rhombohedral Al1 As7 Ga6 (R3), neutral missing Ga atom (site 2 of 2), 42-atom cell / r2SCAN+rVV10 (remark: doubtful) / total spin magnetic moment of the cell 0.000 Bohr magnetons / maximum local spin moment 0.000 Bohr magnetons
WMoIr3Co3 (P-6m2), neutral Ir vacancy, 24-atom cell / DFT-PBEsol (remark: doubtful) / total spin magnetic moment of the cell 2.964 Bohr magnetons
wurtzite BN, Cl incorporated on the N sublattice, 4.17% Cl / DFT-PBEsol (remark: doubtful: the cell's symmetry or starting geometry may have kept it from a lower structure) / total spin magnetic moment of the cell 0.377 Bohr magnetons / maximum local spin moment 0.032 Bohr magnetons
rhombohedral ordered Na$_{0.5}$Li$_{0.5}$SnBr$_3$ (R3), neutral Na antisite on the Sn site (site 1 of 2), 30-atom cell / mBEEF (remark: doubtful: the moment doesn't fit the electron count, so bands are partly filled on this k-mesh) / total spin magnetic moment of the cell 0.778 Bohr magnetons / maximum local spin moment 0.224 Bohr magnetons